DFT results

| compound | space group | system | functional | result |
|---|---|---|---|---|
| molybdenum monocarbide | P6̄m2, hexagonal | chromium diffusing interstitially | r2SCAN meta-GGA | QTAIM (Bader) net atomic charge of Cr at the saddle point 0.49 e; magnetic moment of Cr at the transition state 0 Bohr magnetons; relaxation volume at the saddle point 14.2 Å³; nearest chromium-carbon distance at the transition state 2.00 Å; nearest chromium-molybdenum distance at the transition state 2.15 Å |
| Ta₄N₃ | I4/mmm, tetragonal | chromium diffusing interstitially, rock-salt (B1) derivative with ordered vacancies | r2SCAN meta-GGA | QTAIM (Bader) net atomic charge of Cr at the saddle point 0.26 e; magnetic moment of Cr at the transition state 0 Bohr magnetons; relaxation volume at the saddle point 19.8 Å³; nearest chromium-nitrogen distance at the transition state 1.82 Å; nearest chromium-tantalum distance at the transition state 2.07 Å |
| zirconium mononitride | Fm3̄m, cubic | Cr replacing Zr at the metal-centered coherent twin boundary (cations on the twin plane), (111), | r2SCAN meta-GGA | net atomic charge of Cr from Bader analysis, site nearest the fault plane 1.08 e; nearest-neighbour distance of Cr at the site closest to the fault plane 2.182 Å; QTAIM charge of Cr at a site remote from the fault 1.51 e; shortest bond length of Cr in the bulk-like region away from the fault 2.198 Å; V_rel (far from the fault) -5.0 Å³ |
| TaN | P-6m2 | Cr on Ta's site | r2SCAN meta-GGA | net Bader charge of chromium 1.03 e; Cr magnetic moment 1.95 Bohr magnetons; trace of the relaxation volume tensor -3.0 Å³; closest Cr-N contact 2.16 Å; closest Cr-Ta contact 2.79 Å |
| Ti₂CN | I4₁/amd, tetragonal | chromium interstitial, atomically ordered alloy | r2SCAN meta-GGA | net Bader charge of chromium 0.82 e; Cr magnetic moment 0 Bohr magnetons; trace of the relaxation volume tensor 17.5 Å³; closest Cr-N contact 1.82 Å; closest Cr-C contact 1.83 Å; closest Cr-Ti contact 1.90 Å |
| trimolybdenum silicide | Pm3̄n, cubic | chromium diffusing interstitially | r2SCAN meta-GGA | QTAIM (Bader) net atomic charge of Cr at the saddle point -0.01 e; magnetic moment of Cr at the transition state 0 Bohr magnetons; relaxation volume at the saddle point 19.3 Å³; nearest chromium-molybdenum distance at the transition state 2.00 Å; nearest chromium-silicon distance at the transition state 2.22 Å |